Simulation summary

AlNaSi (P4/nmm) (+2% biaxial strain in the (001) plane, other dimensions held) was studied in GGA-PBEsol, where its nearest-neighbor distance averaged over all atoms equals 2.768 angstrom, its shortest bond length from Na to its first coordination sphere equals 3.142 angstrom and its longest Na–neighbour distance in the first coordination sphere equals 3.577 angstrom. Within vdW-DF2, HfZr3N4 (C2/m) is found to have a mean density of states in a window of roughly ±0.2 eV centred on E_F of 0.355 states/eV per atom.